Simulation summary

pristine Ru(0001), band of the Ru-N stretch of NH2 bonded to N and Ru (mixed with the skeletal bend at NH bonded to N and two Ru; one mode per cell) at the reacting site after the step N2H4 → NHNH2* + H* (N2H4 dissociates at a bond to H), 1.0 nm² surface cell by PBEsol (remark: not checked against measurements; the product may have lower forms) → infrared band strength per cell for out-of-plane polarisation 0.4 km/mol
e + HCNH → H + HCN+ + 2e (dissociative ionization, gas phase), parent molecule: iminomethyl radical by r2SCAN-D4//ωB97X-D3(BJ) (remark: not checked against measurements) → thermodynamic threshold (T = 0 K) 14.38 eV
gaseous BF2(OH), name: difluoro(hydroxy)borane by B2GP-PLYP-D3(BJ)//ωB97X-D3(BJ) (remark: not checked against measurements) → vertical ionisation energy (VIE) 13.96 eV, AIE 12.92 eV
the gas-phase dissociation GeOBr⁺ (rearranged) → GeBr⁺ + O by ωB97M-V//ωB97X-D3(BJ) (remark: not checked against measurements) → dissociation energy D_0 2.51 eV
F at the Σ3 (111)[1-10] symmetric tilt grain boundary in fcc Cu, most stable interstitial site, one solute atom per 0.66 nm² by r²SCAN (remark: this method missed its lab check) → solute segregation energy, referenced to a substitutional site in bulk Cu (negative values favour segregation) 0.82 eV
AlCl3 on amorphous Al2O3 with 7.2 OH/nm², adsorbed without dissociation, 0.90/nm² by r2SCAN+rVV10 (remark: not checked against measurements; one small patch, and a learned potential made the glass; the surface is metastable, as it has a lower form; a bond of the surface opens) → E_ads (vs. ½ Al2Cl6) -2.05 eV
CsCl-structured RuSi(110) on both sides of 6.7 F atoms per square nanometre, bottom-up layer sequence, 0° between close-packed rows by LAK + Landauer transport (remark: the same calculation in r2SCAN missed its lab check on sharp joins of pure metals; an idealized interface; a lower structure may exist) → specific resistance 7.21 fΩ m², mean reflection coefficient for electrons 75.7 %, area-normalised Landauer conductance, G/A 0.1050 ×10¹⁵ S/m²
interstitial C at the asymmetric 52.2° grain boundary (3 -4 0)/(2 -11 10) (Σ75) in bcc W, site ranked 3 of 135 from the most stable by a learned potential, 0.66 solute atoms per nm² by PBEsol + Landauer transport (remark: the same calculation in r2SCAN missed its lab check on pure metals' clean boundaries) → change in specific resistance relative to the clean grain boundary -0.005 fΩ m², specific resistance 1.47 fΩ m², electron reflection coefficient R (mean), (3 -4 0) side incidence 56.5 %, electron reflection coefficient R (mean), (2 -11 10) side incidence 57.1 %, area-normalised Landauer conductance, G/A 0.3858 ×10¹⁵ S/m²
(101) surface of α-cristobalite SiO2 with 4.9 Q³ silanols/nm², band of the Si-I stretch of I bonded to Si (mixed with the skeletal bend at SiH2 bonded to I and O; one mode per cell) at the reacting site after the step O-H* + SiH2I2 → O-SiH2I* + HI, 1.6 nm² surface cell by r2SCAN+rVV10 (remark: the product may have lower forms; less sure, as it couples to atoms that were held) → fraction of the band's vibrational character from the assigned motion 58 %
In-Ga-Zn oxide (amorphous, 1:3:6 metal atomic ratio), O atom (bonded to 2 Ga and 1 Zn; 3.90 Å from the defect) at interstitial H (charge +1; as a hydroxyl; nearest metals Ga at 2.4 Å, Zn at 2.4 Å, Zn at 2.6 Å, Ga at 3.2 Å and Zn at 3.4 Å) by HSE06 on r2SCAN geometries (remark: such values missed their lab check; a learned potential made the glass) → ¹⁷O quadrupolar coupling constant C_Q 5.88 MHz
fluorinated (110) face of rutile-phase SnO2 carrying 4.7 terminal and 4.7 bridging fluorine atoms per square nanometer, after exchange of 2.3 oxygen atoms per square nanometer for 2 F apiece, 1.29 nm² supercell by r2SCAN+rVV10 (remark: a rebuilt layer, which a real surface needn't reach; from a provisional projection; sensitive to the slab's thickness) → arithmetic mean of the F-Sn ICOHP over added F atoms bonded to 1 Sn -6.26 eV, ICOBI-derived mean bond order of F–Sn bonds formed by added F having 1 Sn in the first coordination shell 0.65
OH-terminated m-HfO2(-111) (terminal OH: 2.3 nm⁻², bridging OH: 2.3 nm⁻²), O atom (bonded to 2 H, and to Hf of the surface; donating an H bond to O) of intact adsorbed H2O, adsorbed at a surface density of 0.76 × 10¹⁴ per cm² by HSE06 ΔSCF on r2SCAN+rVV10 geometries (remark: not checked against measurements) → XPS chemical shift of O 1s vs. O bonded to 2 H in H2O(g) -1.43 eV
beta-Si3N4 (P63/m), C on N's site next to C on Si's site, charge +1, on the N site with 3 Si at 1.73 Å by r²SCAN (remark: such values missed their lab check; the frozen core may make Si's shifts 10 to 20% too large) → Si 2p EB(defective) − EB(pristine) in the initial-state picture for an atom 2.4 Å from the defect centre 0.42 eV, Si 2p EB(defective) − EB(pristine) in the initial-state picture for an atom 2.5 Å from the defect centre 0.39 eV, Si 2p EB(defective) − EB(pristine) in the initial-state picture for an atom 2.6 Å from the defect centre 0.92 eV, Si 2p binding energy shift from the defect-free crystal in the initial-state approximation, for one atom 3.2 Å from the defect centre (lower value of 2 site types at this distance) 0.45 eV, initial-state Si 2p core-level shift (CLS, binding-energy scale) from pristine bulk for one atom in the shell 3.2 Å from the defect center, higher in value of the shell's 2 site classes 0.60 eV, Si 2p EB(defective) − EB(pristine) in the initial-state picture for an atom 3.4 Å from the defect centre 0.41 eV
amorphous Ga-Zn oxide (Ga:Zn = 2:1), Ga atom (bonded to 5 O; to 4 O without the defect; 2.48 Å from the defect) at interstitial H (charge +1; as a hydroxyl; nearest metals Ga at 2.4 Å, Ga at 2.5 Å, Zn at 2.8 Å, Zn at 2.9 Å and Zn at 3.3 Å) by LAK on r2SCAN geometries (remark: such values missed their lab check; a learned potential made the glass; includes a lasting rearrangement of the glass) → NQCC C_Q for Ga-71 -23.8 MHz
GaP (gallium phosphide), substitutional C impurity at the P site, net charge -1 e by r²SCAN → onsite force constant Φii of the carbon atom along any direction 15.7 eV/Å²
In-Ga-Zn oxide (amorphous, 4:2:3 metal atomic ratio), In atom (neighbours O at 2.07, 2.11, 2.12 and 2.13 Å; H at 1.89 Å; nearest metal In at 3.25 Å; 1.89 Å from the defect) at an O vacancy holding one H (charge +1; as H on metal; the missing O was bonded to 3 In and 1 Zn; nearest metals In at 2.1 Å, In at 2.3 Å, Zn at 2.4 Å, In at 2.7 Å and Zn at 3.1 Å) by LAK ΔSCF on r2SCAN geometries (remark: not checked against measurements; a learned potential made the glass; without the cell's charged background, about 0.2 eV higher per unit of positive charge) → ΔBE(In 3d) relative to the In mean in the defect-free film -0.12 eV